DFT results

With r²SCAN, we obtain for Nb4AlGeC2 (P-6m2) a Ge 4p orbital occupancy per atom of 2.7, a barycentre of the filled part of the Ge 4p band referenced to the Fermi energy of -3.42 eV, a C 2p orbital occupancy per atom of 3.1 and a barycentre of the filled part of the C 2p band referenced to the Fermi energy of -4.70 eV. Calculations on C2H4N4O2S2 (P21/c) with r2SCAN+rVV10 shifted to the HSE06 gap yield a refractive index along the b axis at 589 nm of 1.80, a principal refractive index at 589 nm (26° from a) of 1.82 and a principal refractive index at 589 nm (axis inclined 13° to c) of 1.92. With r²SCAN, we obtain for suolunite (Ca2Si2O5(OH)2·H2O) (Fdd2) an E(VB) − E(VB−1) of 0.00 eV. With r²SCAN, we obtain for Ta2MnRh (P4/mmm) an average volume of tantalum atoms by Bader partitioning of 15.7 Å3, an average volume of manganese atoms by Bader partitioning of 14.1 Å3 and an average volume of rhodium atoms by Bader partitioning of 17.6 Å3. With r²SCAN, we obtain for CaCu2Au4 (I4/mmm) a formation energy from the elements of -0.35 eV per atom. Calculations on PbP2O6 (P21/c) with r²SCAN yield an E(VB) − E(VB−1) of 0.00 eV. With r²SCAN, we obtain for Y8Pt3Se4S (R-3m) a N(E_F) of 0.66 per eV per atom. Calculations on Y2Ru2Sn (Immm) with r²SCAN yield a shortest Ru–Ru bond length of 2.39 angstrom, a Ru–Sn nearest-neighbor distance of 2.76 angstrom and an Y–Ru nearest-neighbor distance of 3.00 angstrom. With r²SCAN, we obtain for Ca6Cu2Al (Immm) a real part of the relative permittivity at 633 nm of -8.7 and an imaginary dielectric function ε_2(633 nm) of 10. With r²SCAN, we obtain for Au4In (P2_1/c) a free-carrier plasma frequency of 5.81 eV, a Fermi velocity v_F (rms) of 10.0 ×10⁵ m/s, a bulk resistivity × electron mean free path of 15.7 ×10⁻¹⁶ Ω m², a minimum plasma energy ħω_p of 5.07 eV, a maximum plasma frequency of 6.53 eV and a best-axis ρλ of 13.6 ×10⁻¹⁶ Ω m². Calculations on Ni4AlGe3 (Cm) with r²SCAN yield a Ni–Ge nearest-neighbor distance of 2.37 angstrom and a Ni–Al nearest-neighbor distance of 2.41 angstrom. Calculations on Hf3Cu4Sn2 (P-62m) with r²SCAN yield a lightness in the CIE L*a*b* color space of 77, an a* value of 1, a CIELAB b* of 3 and a colour coordinate C* (CIELAB) of 3. Calculations on Ba3TeO4Cl2 (Amm2) with r²SCAN yield an electron effective mass m_n* (density of states) of 2.7 mₑ, an effective DOS N_c (T = 300 K) of 1.1e+20 per cm³, an energy separation to the next conduction band of 0.66 eV, an effective hole mass of 4.8 mₑ, a DOS effective mass m*_DOS (holes) of 6.2 mₑ and a valence-band effective DOS at 300 K of 3.8e+20 per cm³. Calculations on ordered Cs1.5K0.5ThSe3 (C2/m) with r2SCAN+rVV10 yield a Cs 5p orbital occupancy per atom of 6.0, a Cs 5p-band center vs. VBM (occupied states) of -8.20 eV, a K 3p orbital occupancy per atom of 6.0, a K 3p-band center vs. VBM (occupied states) of -12.65 eV, a Th 6d orbital occupancy per atom of 2.3 and a Th 5f orbital occupancy per atom of 0.6. Calculations on Cr8O21 (P-1) with r2SCAN+U yield a net magnetic moment μ of 0.00 Bohr magnetons per atom. With r²SCAN, we obtain for TiIr5Ga4 (P4/mmm) a N(E_F) with SOC of 0.50 per eV per atom.